First-principles data

rhombohedral CsAcSeTe in No. 160, -2.4% uniaxial strain along [0001] by r2SCAN+D3(BJ)-ATM => energy relative to the unstrained cell 2.658 meV/atom, uniaxial stress, positive in tension -0.830 GPa
cubic VCoSi in No. 216, +2.4% biaxial strain in the (001) plane by PBEsol => energy relative to the unstrained cell 16.48 meV/atom, mean in-plane stress, positive in tension 8.411 GPa